[r2SCAN] Pd4Cu3As [#139], neutral palladium-on-arsenic antisite, 32-atom cell, μ_i = μ_i(pure element): E_form = 0.22 eV
[PET-MAD-S 1.6 (machine-learned potential)] CsTaSBr4 [#5]: incompressibility = 11 GPa
[HSE06] CsAuTe(001) slab [#51], t_film = 7.3 Å: average nearest-neighbor distance ⟨d_NN⟩ = 3.002 Å, extent of the slab's atomic coordinates along the surface normal = 4.205 Å, separation of the closest pair of atoms = 2.611 Å
[HSE06] LaInO3(11-20) slab [#194], t_film = 7.6 Å: IP = 5.94 eV
[MGGAC] InGaAl2N4 [C2/m], (010) surface, 7.5 Å film (remark: doubtful: the gap is so narrow that the bands may be crossed or inverted): calculated band gap E_g = 0.11 eV
[r2SCAN] V3Ru(110) slab [#225], t_film = 10.4 Å: E_surf = 3.03 J m⁻²
[r²SCAN+SOC] CaTaN2 [#166]: volume per atom = 12.0 Å3/atom
[HSE06] RuRhPtAl3(010) slab [#38], t_film = 8.3 Å: calculated band gap E_g = 0.00 eV
[PET-OMat-S (machine-learned potential)] rhombohedral Bi2Se3 [R-3m], Al substituting for Bi, 1 in 14 (remark: doubtful: it includes the strain energy of another functional's geometry): energy of substitution = -0.68 eV
[SCAN+rVV10] ordered Li2RhAl0.25Ga0.75 [#215] (remark: doubtful: the cell isn't fully relaxed): E_f = -0.56 eV atom⁻¹
[HSE06] NbIrCo4 [#216], nickel substituting for cobalt, 1-in-16 replacement (remark: doubtful: the run may have ended in a false, metastable or unconverged electronic or spin state): density of states within about 0.4 eV of the Fermi energy = 0.304 states/eV per atom, spin polarization ratio near the Fermi energy = -50.28 %
[r2SCAN] Ni2AuIn4 [#166]: volume per atom = 19.7 Å3/atom
[PBEsol] PtAg5, (10-10) film, about 13 Å thick ({11-20} on the underlying hexagonal axes), with Hg for the outermost Ag: average nearest-neighbor distance ⟨d_NN⟩ = 2.797 Å, distance between the outermost atomic planes = 11.58 Å, separation between a replacement atom and the closest atom in the rest of the thin film = 2.770 Å
[PBEsol] K2NiO2 [I4/mmm], (110) surface, 11.1 Å film: electron affinity (EA) = 3.09 eV
[r2SCAN] La2Y2O [#123], neutral native yttrium interstitial, cell size N_atoms = 30: density of states within about 0.4 eV of the Fermi energy = 0.917 states/eV per atom
[r²SCAN+D3(BJ)] Zr2Sn3S10 [#164], bismuth substituting for tin (site 2 of 2), 1-in-9 replacement: energy of substitution = 1.46 eV
[optPBE-vdW] Sc3In2AlN6 [P2/m], C substituting for N (next to 4 In and 2 Sc), 8.33% C (remark: doubtful): total spin moment per cell = 0.460 Bohr magnetons, largest on-site spin moment = 0.124 Bohr magnetons
[HSE06] Ti2MnSe3S3 [#8]: density of states within about 0.4 eV of the Fermi energy = 0.102 states/eV per atom, spin polarization ratio near the Fermi energy = 69.96 %, largest on-site spin moment = 3.518 Bohr magnetons
[PBE0] CsHgBiF6 [#149], neutral vacant fluorine site, cell size N_atoms = 27 (remark: doubtful): calculated widest band gap in the vicinity of the Fermi level = 2.338 eV
[SevenNet-0 (machine-learned potential)] ordered Cd0.5Zn0.5O [#156], neutral vacant oxygen site (site 4 of 6), 36-atom cell, μ_i = μ_i(pure element): E_form = 3.82 eV
[r2SCAN] TiNiSi2 [#129]: E_f = -0.58 eV atom⁻¹
[r2SCAN] rhombohedral BiAlO3, gallium substituting for aluminum, 1-in-8 replacement: calculated widest band gap in the vicinity of the Fermi level = 3.442 eV, calculated HOMO-LUMO gap = 3.442 eV
[MS0] CaPtAl4 [Cmcm], (110) surface, 8.1 Å film (remark: doubtful: the cells may differ in a second way, such as a distortion that only some of them made, so their differences needn't come from the stated change): work function Φ = 3.71 eV
[LDA] LaYAgAl [#99], lead substituting for aluminum, 1-in-8 replacement (remark: doubtful: it includes the strain energy of another functional's geometry): energy of substitution = -0.45 eV